Computed values

compound & space group & system & method & remark & isotropic ¹⁷⁷Hf hyperfine coupling a [MHz] & axial ¹⁷⁷Hf hyperfine coupling b (A∥ = a + 2b) [MHz] \\
\hline
monoclinic HfO2 & P21/c & La on Hf's site next to Nb on Hf's site, charge +1, spin 1/2, about C1 symmetry, nucleus: Hf with 7 O at 2.00 to 2.42 Å, 2.2 Å from the atom with the most spin & r²SCAN on HSE06 geometries & the isotropic part lacks core polarization & -21.1 & -0.99 \\